Simulation summary

Crystal & System & Theory & Remark & d(Cl–N) at the TS (bond formed) [angstrom] & d(Ga–Ga) at the TS (bond formed) [angstrom] & d(Ga–Cl) at the TS (bond cleaved) [angstrom] & Lower-bound estimate of the transition structure's imaginary frequency [1/cm] \\
\hline
otherwise adsorbate-free GaN(10-10) surface & reaction GaCl2* → GaCl* + Cl* (decomposition of an adsorbed fragment; the group's Cl moves to a surface N atom that is two bonds from its site, and its Ga atom bonds to a surface Ga atom that is three or more bonds from its site) at two bonded surface atoms (Ga-H and N-GaCl2), 1.32 nm² simulation cell & r2SCAN+rVV10 & the surface rearranged as it relaxed & 2.02 & 2.48 & 2.76 & 567 \\